Calculated properties

With r2SCAN meta-GGA, we obtain for orthorhombic TiRh<sub>2</sub> (Pnma, #62) a mean Bader charge (Ti) of 1.53 e and a mean Bader charge (Rh) of -0.77 e.